{"formula": "3C-SiC", "sg": "F-43m", "case": "F on C's site, charge +3, no free-carrier scattering", "xc": "HSE06 (partly with r²SCAN force constants) + T-matrix and Boltzmann transport", "remark": "the same calculation in r2SCAN missed its lab check on dopants that give free carriers; the defect's scattering is probably a little low; rough, as it's largely extrapolated to long waves; rough, as a distortion around the defect is nearly unstable", "lattice thermal conductivity κ_L (300 K, 1e21 defects/cm³) [W m⁻¹ K⁻¹]": 74.7}